Simulation summary

Within r²SCAN, orthorhombic Cu3NbSe2S2 (Cmm2, orthorhombic) is found to have a ΔE(VB1–VB2) of 0.00 eV.
Within r²SCAN, monoclinic MgRh4Ir (C2/m, monoclinic) is found to have a volume of 14.2 Å³ per atom.